{"formula": "single molybdenum adatom on Cu(111) whose surface layer is a quarter Mg", "xc": "r²SCAN+rVV10", "remark": "the added element's arrangement is assumed", "ΔE for adatom–surface atom exchange [eV]": -0.535}
{"formula": "single tungsten adatom on tungsten (110) with nickel on a quarter of the top-layer lattice sites", "xc": "r²SCAN+rVV10", "remark": "the added element's arrangement is assumed", "ΔE for adatom–surface atom exchange [eV]": -1.477}